Calculated properties

| compound | space group | system | method | remark | result |
|---|---|---|---|---|---|
| rhombohedral NbTiC2 | R-3m | (11-20) surface, film thickness 6.2 Å | LDA | - | DOS near E_F (about ±0.2 eV) 0.548 states/eV per atom |
| orthorhombic ordered RuP0.5Sb0.5 | Pmn21 | (010) surface, film thickness 19.4 Å | PW91 | - | DOS near E_F (about ±0.2 eV) 0.705 states/eV per atom |
| MgPb | P4/mmm | (110) surface, 10.4 Å film | PBE | - | DOS near E_F (about ±0.2 eV) 0.493 states/eV per atom |
| rock-salt YSb | Fm-3m | - | PBEsol | - | DOS near E_F (about ±0.2 eV) 0.147 states/eV per atom |
| orthorhombic Al3CoTaTi | Amm2 | (010) surface, film thickness 3.8 Å | PBEsol | - | DOS near E_F (about ±0.2 eV) 0.789 states/eV per atom; maximum local spin moment 0.000 μB |
| orthorhombic IrRuO4 | Cmmm | (010) surface, film thickness 9.5 Å | r2SCAN | - | DOS near E_F (about ±0.2 eV) 0.541 states/eV per atom |
| tetragonal NiCuBaAs2 | I-4m2 | - | PBE | - | DOS near E_F (about ±0.2 eV) 0.588 states/eV per atom |
| TaPbSe2 | P-6m2 | (11-20) surface, 3.5 Å film | PBE | doubtful | DOS near E_F (about ±0.2 eV) 0.504 states/eV per atom |
| rocksalt InAs | - | (001) surface, film thickness 17.3 Å | PBE+D3(BJ) | - | DOS near E_F (about ±0.2 eV) 0.612 states/eV per atom |
| Al2CuAg | - | (110)-oriented film, ~8 Å thick | r2SCAN | - | DOS near E_F (about ±0.2 eV) 0.355 states/eV per atom |
| HfTiN | Cmmm | (010) surface, 14.9 Å film | AM05 | - | DOS near E_F (about ±0.2 eV) 0.758 states/eV per atom |
| BaPtSb | P-6m2 | - | PBE | - | DOS near E_F (about ±0.2 eV) 0.647 states/eV per atom |
| trigonal SnGa4Ba | P3m1 | (11-20) surface, film thickness 4.8 Å | PBEsol | - | DOS near E_F (about ±0.2 eV) 0.347 states/eV per atom |
| orthorhombic ordered W0.5Mo0.5O2 | Cmmm | (100) surface, film thickness 7.0 Å | PBEsol | - | DOS near E_F (about ±0.2 eV) 0.476 states/eV per atom |
| TaVC | P3m1 | - | r2SCAN | - | DOS near E_F (about ±0.2 eV) 0.328 states/eV per atom; average Fermi velocity 2.920 10⁵ m/s |
| C54-TiSi2 | - | (100) surface, film thickness 4.8 Å | PBEsol | - | DOS near E_F (about ±0.2 eV) 0.624 states/eV per atom |
| cubic ordered Ba0.75Sr0.25 | Fm-3m | (110) surface, film thickness 10.3 Å | PBE | - | DOS near E_F (about ±0.2 eV) 1.334 states/eV per atom |
| rhombohedral Ba2N | R-3m | (11-20) surface, film thickness 4.0 Å | r2SCAN+D3(BJ)+SOC | doubtful | DOS near E_F (about ±0.2 eV) 0.438 states/eV per atom |
| tetragonal NbSiAs | P4/nmm | - | PBE+SOC | - | DOS near E_F (about ±0.2 eV) 0.206 states/eV per atom |
| monoclinic Al2Cu3 | C2/m | (001) surface, film thickness 4.2 Å | PBE+D3(BJ) | - | DOS near E_F (about ±0.2 eV) 0.455 states/eV per atom |
| orthorhombic MoWC | Pna21 | (010) surface, film thickness 6.1 Å | PBE | - | DOS near E_F (about ±0.2 eV) 0.734 states/eV per atom |
| orthorhombic NiZrGe2 | Pmn21 | (100) surface, film thickness 5.9 Å | RPBE | - | DOS near E_F (about ±0.2 eV) 0.575 states/eV per atom |
| K2Au3 | Immm | (100) surface, 4.8 Å film | r2SCAN | - | DOS near E_F (about ±0.2 eV) 0.243 states/eV per atom |
| hcp Co | P63/mmc | (0001) surface, 18.1 Å film | PW91 | - | DOS near E_F (about ±0.2 eV) 0.923 states/eV per atom; spin polarisation of the electronic states near the Fermi level -66.33 %; maximum local spin moment 1.684 μB |
| hexagonal TaN | P-62m | (10-10) surface, film thickness 7.5 Å | PBE | - | DOS near E_F (about ±0.2 eV) 0.372 states/eV per atom |
| NiAs-type TiS | - | (10-10) surface, film thickness 5.6 Å | PBE | doubtful | DOS near E_F (about ±0.2 eV) 0.607 states/eV per atom |
| tetragonal BiNa | P4/mmm | (101) surface, film thickness 14.1 Å | r2SCAN+rVV10 | - | DOS near E_F (about ±0.2 eV) 0.336 states/eV per atom |
| tetragonal NiPtCo | I4mm | - | r2SCAN | - | DOS near E_F (about ±0.2 eV) 0.806 states/eV per atom; average Fermi velocity 4.125 10⁵ m/s; spin polarisation of the electronic states near the Fermi level -61.64 %; maximum local spin moment 2.034 μB |
| trigonal SnSTe | P3m1 | isolated sheet, 3 monolayers | rev-vdW-DF2 | - | DOS near E_F (about ±0.2 eV) 0.400 states/eV per atom |
| W3Ge2Si4 | C2/m | (010) surface, 6.9 Å film | PW91 | - | DOS near E_F (about ±0.2 eV) 0.655 states/eV per atom |
| monoclinic NiRuGe2 | P21 | (100) surface, film thickness 4.7 Å | PBEsol | - | DOS near E_F (about ±0.2 eV) 0.426 states/eV per atom |
| monoclinic MoWN | P2/m | (110) surface, film thickness 4.9 Å | PBE | doubtful | DOS near E_F (about ±0.2 eV) 0.494 states/eV per atom |